- ordered Na2AuAs0.5P0.5 [Amm2]: DFT (r2SCAN) EFG Vzz (Au) -49.1 ×10²¹ V/m², Au-site field-gradient asymmetry parameter 0.46, magnitude of CQ(Au) 649 MHz, highest Au NQR frequency 335 MHz
- Ti3Y4GeO14 [R-3m], titanium-site aluminum, under the most favorable growth conditions for the defect: r²SCAN with HSE06 band edges (remark: further charges may be stable) defect formation energy with EF halfway between the VBM and CBM 0.21 eV
- AlIn2N3 [Cmc21], indium-on-aluminum antisite, equilibrated with the crystal's decomposition phases: r²SCAN with HSE06 band edges defect formation energy with EF halfway between the VBM and CBM 0.41 eV
- GaRhNiTa [I-4m2]: r²SCAN + SOC mL(Rh) with spins along the a direction 0.012 μB, mL(Ga) with spins along the a direction -0.003 μB
- Hf2Ir [Fd-3m], 193Ir Mössbauer spectrum: DFT (r2SCAN) QS(Ir) 4.29 mm/s, EFG Vzz (Ir) 27.8 ×10²¹ V/m², Ir-site field-gradient asymmetry parameter 0.00
- P-43m Cu3TaTe4(110) on P4/mmm K2PtCl4(201): r²SCAN+rVV10 work of separation per unit area 0.35 J/m²
- tetragonal CuAlSe2(101)/cubic Y3Al5O12(110): r²SCAN+rVV10 work of separation per unit area 1.25 J/m², interfacial dipole 1.17 eV
- TlLuC2O6 [C2/c]: DFT (r2SCAN) single-axis rms displacement u_rms (Tl, 0 K) 0.045 Å, single-axis rms displacement u_rms (Lu, 0 K) 0.033 Å, single-axis rms displacement u_rms (C, 0 K) 0.054 Å, single-axis rms displacement u_rms (O, 0 K) 0.069 Å
- MnW5 [Cmmm]: r²SCAN + SOC MAE per unit volume 5.37 MJ/m³, magnetic anisotropy energy (MAE) 3.1 meV per magnetic atom, μ₀H_a 49 T, magnetic hardness parameter κ 9.45, upper limit of the energy product 15 kJ/m³
- Ga2Pt2Pd [R-3m]: DFT (r2SCAN) EFG Vzz (Pt) 3.62 ×10²¹ V/m², Pt-site field-gradient asymmetry parameter 0.00
- Zn4InAs3 [R-3m], holes: r²SCAN + SOC (remark: The undoped crystal's own electrons and holes change the coefficient by 10 μV/K or more up to 10²¹ per cm³ at 300 K, up to 10²¹ at 600 K and up to 10²¹ at 900 K, and the second set's often at heavier doping and lower temperature too. Those values, of which some even have their sign reversed, hang on the overlap, and on giving electrons and holes the same relaxation time. r2SCAN can close a real gap. HSE06 gives these bands no gap) (PF/τ)_max (600 K) 0.024 ×10¹⁰ W/(m K² s), (PF/τ)_max (900 K) 0.076 ×10¹⁰ W/(m K² s)
- Fe4CoB2P [I4/mcm]: DFT (r2SCAN) ε1 at 633 nm 1.0